Simulation summary

Formula, Space group, System, Theory, Remark, Result
out-diffusion of oxygen at the (111) face of rhodium, -, "O coverage 5.3 atoms/nm² (3 per cell), most weakly bound atom moving from its most stable subsurface site (depth ≤ 2.15 Å) to its most stable surface site, the rest staying adsorbed", r2SCAN+rVV10 + harmonic transition-state theory on rescaled rev-vdW-DF2 geometries and vibrations, not checked against measurements; the slab may have a lower magnetic state, decadic logarithm of the 200 °C rate coefficient in s⁻¹ 11.4; decadic logarithm of the 300 °C rate coefficient in s⁻¹ 11.7; decadic logarithm of the 400 °C rate coefficient in s⁻¹ 11.9
"one Cu atom on free-standing pristine monolayer MoS2 in the 1H phase, under 4% biaxial tension", -, "adsorption minimum, periodically repeated 81-atom sheet", HSE06+rVV10 on r2SCAN+rVV10 geometries, the spin state depends on the k-mesh, "HOMO level, with the atom-side vacuum level as zero -5.06 eV; lowest unoccupied eigenvalue aligned to the electrostatic vacuum potential on the atom's side -4.72 eV"
H:Si0.5Ge0.5(100)-2×1 with both atoms of every dimer singly H-terminated, -, "band of the Si-H stretch of SiH bonded to three Ge (one mode per cell) at the reacting site after the step Si-H* + Hf(NMe2)4 → Si-Hf(NMe2)3* + HNMe2, slab model with a cell area of 1.2 nm²", r2SCAN+rVV10, one random arrangement of the alloy; the product may have lower forms, "harmonic frequency 2130 cm-1; ν_anh (Morse estimate) 2048 cm-1; harmonic freq. (deuterated, H → D) 1532 cm-1"
polar o-phase (Pca21) ZrO2 (101) film with 8 layers of metal ions and vacuum on both sides, -, "polar direction c, strained +3% along both in-plane directions, compensating ions added per 39 Å² cell: 1 OH⁻ on the positive side, 1 H⁺ on the negative side", r2SCAN+rVV10, not checked against measurements, "avg. cation Bader charge, cation layer no. 1 from positive polar face 2.64 e; avg. cation Bader charge, cation layer no. 2 from positive polar face 2.65 e; avg. cation Bader charge, cation layer no. 3 from positive polar face 2.68 e; avg. cation Bader charge, cation layer no. 4 from positive polar face 2.68 e; avg. cation Bader charge, cation layer no. 5 from positive polar face 2.68 e; avg. cation Bader charge, cation layer no. 6 from positive polar face 2.68 e"
I atom loss from gaseous GeI4 to form GeI3, -, -, ωB97M-V//ωB97X-D3(BJ), not checked against measurements, "bond strength (BDE, 0 K) 2.20 eV"
Si-Si bond cleavage by aqueous HF2⁻ at SiH2-SiH2 in the SiH2(SiH2)4 ring cluster model of amorphous silicon, -, "associative pathway, 3 additional explicit waters, etchant concentration 1 mol/L", ωB97M-V/SMD//B3LYP-D4, this method missed its lab check, "electronic energy of the reactant complex relative to the isolated reactants -28.6 kJ/mol; E_elec rel. to isolated reactants (TS1, Si-F formation, 2 × H transfer) 6.3 kJ/mol; Eel(INT1, adduct) − Eel(separated reactants) -8.7 kJ/mol; E_elec rel. to isolated reactants (2nd intermediate, bond broken, new group on centre) 21.8 kJ/mol; relative electronic energy of the product complex (separated reactants set to zero) -131.9 kJ/mol"
amorphous SiO2 surface bearing 4.1 OH groups per nm², -, "dichlorobis(cyclopentadienyl)hafnium adsorbed on a full inhibitor layer of (dimethylamino)trimethylsilane (bound by SiMe3(NMe2) + H* → SiC3H9* + C2H7N; 2.8 per nm²), less one molecule per cell,, 1.45 nm² periodic slab model", transition-state theory on ωB97M-V//r2SCAN+rVV10, not checked against measurements; one patch of a glass that a learned potential made; the slab has a lower form; with estimated vibrations, kB T² d ln k_des/dT for molecular desorption at 250 °C 0.87 eV; log10 of the rate coefficient for molecular desorption in s⁻¹ at 150 °C 7.2; log10 of the rate coefficient for molecular desorption in s⁻¹ at 250 °C 9.2; log10 of the rate coefficient for molecular desorption in s⁻¹ at 350 °C 10.6
clean Ru(0001) surface after uptake of 15.9 F atoms/nm², -, "removal of one surface atom as RuF4(g), in-plane supercell area: 0.76 nm2", RPBE//r2SCAN+rVV10, not checked against measurements; an upper bound, "lowest removal energy found among the sites, with any ligands supplied by the surface -0.71 eV"
ferroelectric lithium metaniobate, R3c, "tin on the niobium site (SnNb), under the most favourable growth conditions for the dopant, Δμ_Sn = -3.41 eV and Δμ_Nb = -7.72 eV relative to the elemental phases", r2SCAN with HSE06 band edges + a polaron self-interaction correction, not checked against measurements, "E_f(q = 0, EF = E_VBM) 2.01 eV"
a-InGaZnO4 at a low density of 4.75 g/cm³, -, "Ga atom (bonded to 4 O; 3.45 Å from the defect) at interstitial H (charge -1; as H on metal; nearest metals Ga at 1.6 Å, In at 2.9 Å, Zn at 2.9 Å, In at 3.1 Å and Zn at 3.1 Å)", HSE06 on r2SCAN geometries, such values missed their lab check; a learned potential made the glass; the structure isn't a minimum in HSE06; usually not the lowest form at this charge; includes a lasting rearrangement of the glass, quadrupole interaction constant C_Q of the ⁷¹Ga nucleus -24.2 MHz
hexagonal Ti (titanium), P63/mmc, "under (0001)[2-1-10] shear, all other stress components relaxed", r²SCAN, "in r2SCAN the structure is unstable, or nearly so, even before it's strained", change in volume when sheared to 1.4% strain 0.0 %; change in volume when sheared to 3.5% strain 0.0 %; change in volume when sheared to 7% strain -0.1 %; change in volume when sheared to 10.5% strain -0.1 %; change in volume when sheared to 14% strain -0.2 %; change in volume when sheared to 17.5% strain -0.3 %
gas-phase reaction MoCl4(NMe2) → MoCl3(NMe2) + Cl, -, -, ωB97M-V//PBE0-D3(BJ), -, BDE at 298 K 212.3 kJ/mol; Gibbs free energy change of the reaction at 298 K and 1 bar 173 kJ/mol; Gibbs free energy change of the reaction at 500 K and 1 bar 146 kJ/mol; Gibbs free energy change of the reaction at 700 K and 1 bar 119 kJ/mol
Si-Si cleavage by OH⁻(aq) in SiGeSn modeled as the Si(SiH3)(SnH3)(OH)-SiH3 cluster, -, "associative pathway, 3 additional explicit waters, etchant concentration 1 mol/L", B3LYP-D4/C-PCM, this method missed its lab check, free energy rise between the two structures that determine the ωB97M-V barrier (25 °C) 63.5 kJ/mol
bare (100) face of TiN, -, "reaction Ru(tmm)(CO)3 → Ru(tmm)(CO)2* + CO* (Ru(tmm)(CO)3 = tricarbonyl(trimethylenemethane)ruthenium) at a full inhibitor layer of trimethoxy(propyl)silane (bound by Si(nPr)(OMe)3 → SiC5H13O2* + CH3O*; 1.7 per nm²), 1.78 nm² periodic slab model", rev-vdW-DF2//r2SCAN+rVV10, not checked against measurements, ΔE_rxn (separated reactants → adsorbed products) 0.39 eV
tetragonal YNi2Ge2, I4/mmm, at the r2SCAN equilibrium geometry, GGA-PBEsol, -, "product of bulk resistivity and electron mean free path for current along a, with constant mean free path 12.4 ×10⁻¹⁶ Ω m²; (ρ₀λ)_c, constant mean free path 9.15 ×10⁻¹⁶ Ω m²; resistivity × mean free path (constant MFP, based on direction-averaged conductivity) 11.1 ×10⁻¹⁶ Ω m²"
the gas-phase dissociation SiF3(O2CH) → SiF2(O2CH) + F, -, -, CCSD(T)//ωB97X-D3(BJ), not checked against measurements, "bond strength (BDE, 0 K) 6.85 eV"
the reaction SiH2OC(CH3)(CHC(CH3)(O))* → SiHOC(CH3)(CHC(CH3)(O))* + H* on Ni(111), -, -, optB88-vdW//rev-vdW-DF2, the same calculation in rev-vdW-DF2 missed its lab check, activation energy (Ea) relative to the adsorbed reactant state 0.02 eV
Be-doped wurtzite Zn0.67Mg0.33O with Be on 16.7% of cation sites, -, "0 GPa, Zn24Mg16Be8O48 quasirandom supercell, single configuration", HSE, not checked against measurements, electromechanical coupling coefficient k_t² 9.4 %
H_i in a-In-Zn-O (In:Zn = 1:3), -, "electron chemical potential at the CBM, ½H2 as the reservoir", HSE06 (relaxed in HSE06), "a learned potential made the glass; not checked against measurements; some of its traps are shallow in r2SCAN, and may ionise in a larger cell", "σ(E_f) over sites, q = -1 0.38 eV; intersite standard deviation of the energy of formation at charge -1 (hydride centres only at charge -1) 0.22 eV"
aqueous cleavage of the B-N bond of B(OH)2-NHB(NH2)2 (a cluster model of boron nitride) by H3PO4, -, "associative pathway, 3 additional explicit waters, etchant concentration 1 mol/L", LC-ωPBE-D3(BJ)/SMD//B3LYP-D4, this method missed its lab check, Gibbs energy of activation at 25 °C taken as the largest increase from the reactants or any preceding minimum 39.9 kJ/mol; log10 of the pseudo-first-order Eyring rate constant per bond in s⁻¹ at 25 °C and 1 mol/L etchant 5.8
the gas-phase reaction SiH(NMe2)3 → SiH2(NMe2)2 + MeN=CH2, -, -, r2SCAN-D4//PBE0-D3(BJ), not checked against measurements, Δ‡H at 298 K (one step) 294.8 kJ/mol
cubic IrAl, Pm-3m, "free-standing wire, 0.44 nm across and running along [111],, 6 atoms per unit cell, composition Al3Ir3, T = 300 K, transport along the wire axis", PBEsol on rescaled r2SCAN geometries, not checked against measurements, ballistic Landauer conductance at μ − EF = -0.2 eV 2.32 G₀; ballistic Landauer conductance at μ − EF = -0.1 eV 2.40 G₀; ballistic Landauer conductance at μ − EF = +0.1 eV 2.96 G₀; ballistic Landauer conductance at μ − EF = +0.2 eV 2.46 G₀
amorphous phase of In-Ga-Zn-O with 3:1:2 cation stoichiometry, -, "interstitial H (charge 0; as H on metal; nearest metals Zn at 1.7 Å, In at 2.6 Å, In at 2.7 Å, Zn at 3.0 Å and Ga at 3.0 Å)", LAK on r2SCAN geometries, not checked against measurements; a learned potential made the glass; the structure isn't a minimum in HSE06; this form is never the stable one in HSE06, "second-moment width √M2 of the full In, Ga and H ESR hyperfine envelope 20.3 mT; standard deviation of the full EPR spectrum due to In, Ga and H hyperfine splittings excluding the largest-contributing nucleus 9.5 mT; normalized participation ratio of the spin density (~170-atom cell) 0.035"
the gas-phase dissociative electron attachment e⁻ + InFBr2 → InFBr + Br⁻, -, -, ωB97M-V//ωB97X-D3(BJ), not checked against measurements, 0 K thermochemical limit for the reaction -0.15 eV
clean 2×1 surface of pseudomorphic Si0.75Ge0.25(001) with the Si in-plane lattice parameter (in-plane strain −1.0%), -, "reaction AsH3(g) → AsH2* + H* (dissociative adsorption) at the two atoms of one dimer (bare Ge and bare Ge), 2.36 nm² simulation cell", RPBE//r2SCAN+rVV10, r2SCAN+rVV10 missed its lab check on barriers; one random arrangement of the alloy, relative energy of the transition state (zero = separated reactants) 0.50 eV; reverse barrier 1.55 eV
a 3-layer stack of InSe in AbbA CaaC AbbA stacking, -, "sites lettered from the bottom, anions in capitals, doped by two symmetric gates, carriers at 300 K, atoms held fixed", rev-vdW-DF2 with spin-orbit coupling, not checked against measurements; rough if the carriers fill a light pocket, Fermi level position with respect to the VBM for 3×10¹³ holes/cm² 12 meV; Fermi level position with respect to the VBM for 1×10¹³ holes/cm² 48 meV; Fermi level position with respect to the VBM for 0.3×10¹³ holes/cm² 81 meV; Fermi level relative to the conduction band minimum at an electron density of 0.3×10¹³ cm⁻² 67 meV; Fermi level relative to the conduction band minimum at an electron density of 1×10¹³ cm⁻² 146 meV; Fermi level relative to the conduction band minimum at an electron density of 3×10¹³ cm⁻² 407 meV
an isolated pair of neutral Cl and Hg atoms, -, "lowest electronic state found, relative to the separate atoms", scalar-relativistic PBE0, not checked against measurements, energy relative to the separated atoms at R = 2.2 Å -0.960 eV
NiTe, R-3m, r2SCAN structure, GGA-PBEsol, "without dispersion, so weakly bound layers or chains may lie too far apart", ballistic conductance per unit area across the (0001) plane 0.513 ×10¹⁵ S/m²; ballistic conductance per unit area across the (10-10) plane 0.688 ×10¹⁵ S/m²; ballistic conductance per unit area across the (11-20) plane 0.677 ×10¹⁵ S/m²; ballistic conductance per unit area across the (10-11) plane 0.681 ×10¹⁵ S/m²
Al2O3, -, "recoiling O atom, corundum structure, bonded to 4 Al, 190-atom cell at 0 K, kicked along [0.96 -1 0.04 0.74], 29° from pointing at a bonded neighbour, on a line that passes 0.8 Å from the O atom 2.6 Å ahead, one trajectory after a recoil of 46.9 eV", r2SCAN molecular dynamics, -, primary knock-on atom (PKA) kinetic energy Ek at a simulation time of 2.84 fs 39.48 eV; primary knock-on atom (PKA) kinetic energy Ek at a simulation time of 3.81 fs 32.56 eV; primary knock-on atom (PKA) kinetic energy Ek at a simulation time of 5.93 fs 22.47 eV; primary knock-on atom (PKA) kinetic energy Ek at a simulation time of 8.52 fs 20.93 eV; primary knock-on atom (PKA) kinetic energy Ek at a simulation time of 12.81 fs 10.80 eV; primary knock-on atom (PKA) kinetic energy Ek at a simulation time of 19.08 fs 1.02 eV
addition MoOCl3(g) + SiH4(g) → Mo(SiH3)(OH)Cl3(g), -, -, r2SCAN-D4//ωB97X-D3(BJ), not checked against measurements, molar reaction enthalpy ΔrH at T = 298 K 60.0 kJ/mol
amorphous In-Ga-Zn oxide (In:Ga:Zn = 1:1:2), -, "O atom (neighbours Ga at 1.82 Å (which has 3 O), Zn at 1.96 Å (4 O), In at 2.02 Å (4 O); 2.8 Å from the defect) at an O vacancy holding one H (charge 0; as H on metal; the missing O was bonded to 2 Ga and 1 Zn; nearest metals Ga at 1.9 Å, Zn at 2.5 Å, Ga at 2.7 Å, Zn at 3.1 Å and Zn at 3.2 Å)", LAK on r2SCAN geometries, not checked against measurements; a learned potential made the glass; this form is never the stable one in HSE06, one-third of the trace of the ¹⁷O hyperfine tensor -45.3 MHz; ¹⁷O hyperfine tensor eigenvalue closest to zero -34.6 MHz; intermediate-magnitude principal value of the ¹⁷O hyperfine tensor -35.5 MHz; ¹⁷O hyperfine tensor eigenvalue of greatest magnitude -65.9 MHz
Si-doped polar orthorhombic (Pca2_1) HfO2 with Si on 3.12% of the cation sites and uncompensated vacancies on 1.56% of the O sites, -, "zero external stress, single Hf31SiO63 SQS cell, concerted ferroelectric switching via tetragonal geometry", LDA, the same calculation in r2SCAN+rVV10 missed its lab check; real films switch at far lower fields, "intrinsic switching field from the maximum slope of the energy path, forward 16.6 MV/cm; Ec,int from the path's maximum slope, backward direction 13.5 MV/cm"